DFT results

[PET-MAD-S 1.6 (machine-learned potential)] half-Heusler GePtTi, +1.5% [110] uniaxial strain: energy relative to the unstrained cell = 2.160 meV/atom, uniaxial stress, positive in tension = 2.726 GPa
[r2SCAN+D3(BJ)] HfTe5 (space group Cmcm), -4.5% uniaxial deformation along [100], cell otherwise fixed (remark: doubtful): energy relative to the unstrained cell = 18.85 meV/atom
[MACE-MPA-0 (machine-learned potential)] CMoW (space group Pca21), -1.6% [001] uniaxial strain: energy relative to the unstrained cell = 3.274 meV/atom, uniaxial stress, positive in tension = -5.219 GPa
[r²SCAN] AsB4GaSb4 (space group Cm), under biaxial strain of -1.2% in the (001) plane: energy relative to the unstrained cell = 3.735 meV/atom, mean in-plane stress, positive in tension = -2.615 GPa